Calculated properties

DFT-r2SCAN predicts that RuOsSi4 in Cm, no. 8 has a net magnetization of 0.00 μB per atom.

r2SCAN+rVV10 gives AcCdAsSe in Pmmn, no. 59 a net magnetization of 0.00 μB per atom.

DFT-r2SCAN gives Ag5Pb3Zn8In(AsO4)12 in C2, no. 5 a net magnetization of 0.00 μB per atom.

r2SCAN+rVV10 predicts that Cs2CuNbTe4 in Fddd, no. 70 has a net magnetization of 0.00 μB per atom.

DFT-HSE06 predicts that AcWN3 in Pca2_1, no. 29 has a net magnetization of 0.00 μB per atom.

PBE0 gives LiAlO2 in I-42d, no. 122 a net magnetization of 0.00 μB per atom.

DFT-r2SCAN predicts that Hf2Pd4Pt9 in Cmmm, no. 65 has a net magnetization of 0.00 μB per atom.

DFT-HSE06 predicts that stillwellite-type BaBAsO5 has a net magnetization of 0.00 μB per atom.